Simulation summary

When diffusion of the pair of substitutional P and a vacancy on Cu sites along the (112)[1-10] symmetric tilt grain boundary in θ-CuAl2 is calculated with RPBE (remark: not checked against measurements; the defect's lowest form includes an antisite, and might come apart), the segregation energy relative to the same defect in bulk CuAl$_2$ (negative = favourable) is -0.48 eV.